Calculated properties

With HSE06 + Boltzmann transport with a constant mean free path, we obtain for hexagonal Zr5InPb3 (P63/mcm, #193) (crystal structure from r2SCAN) (remark: the same calculation in r2SCAN missed its lab check; so anisotropic that a polycrystal's value can lie far from the mean) an apparent carrier concentration from the magnitude of the mean Hall coefficient at 295 K of 1.41 ×10²² cm⁻³ and a carrier Hall mobility normalised to a mean free path of 1 nm at 295 K of 1.74 cm²/(V s).
With PBEsol + Boltzmann transport with a constant mean free path, we obtain for orthorhombic Pd3Be (Cmcm, #63) (geometry optimized at the r²SCAN level, axis convention a < c < b) (remark: the same calculation in r2SCAN missed its lab check) an apparent carrier concentration from the magnitude of the mean Hall coefficient at 295 K of 3.63 ×10²² cm⁻³ and a carrier Hall mobility normalised to a mean free path of 1 nm at 295 K of 1.43 cm²/(V s).